Calculated properties

* infinite-layer SrCuO2 [P4/mmm], +0.75% uniaxial strain along [001]: rMS-RPBEl computed band gap 0.00 eV [expt.: unstrained SrCuO2 (phase not stated): optical gap 1.8 eV]
* IrPtNiSi3 [Pmm2]: DFT (PBEsol) (remark: without LO-TO splitting) ω_max(Γ) 445 1/cm
* trigonal NiAgPd₂In₂ [P3m1], biaxial ε_∥ = +1%, (11-20) plane: HISS computed band gap 0.00 eV
* tetragonal Cd₂PbSiBi₄ [I-42m]: r2SCAN meta-GGA ρ 7.336 g cm⁻³, average nearest-neighbor distance 2.793 Å, unit-cell parameter a 6.648 Å, unit-cell edge length c 13.28 Å, average of the 4 shortest interatomic distances from the Bi site 2.883 Å
* Nb2Co2GaBi [I-42d]: MACE-MPA-0 (machine-learned potential) atomic volume 17.3 Å³ per atom
* trigonal TeAs₂ [P-3m1], +0.75% uniaxial deformation along [1-100]: rev-vdW-DF2 atomic volume 25.1 Å³ per atom
* tetragonal MnS (manganese monosulfide) [P4₂/mnm], pressurized to 10 GPa: HSE06 hybrid DFT magnetic moment 0.00 μB/atom
* monoclinic ZrPt₂Se₆ [C2/m]: PET-MAD-S 1.6+D3(BJ) (machine-learned potential) atomic volume 22.4 Å³ per atom